Computed values

We ran PBEsol on Al2InGa3P6 (Cm) and found that its energy of mixing from InGaP2 and AlGaP2 in the Cm structure is 4.001 meV/atom and its hole mass (harmonic mean over directions) is 0.259 m_e.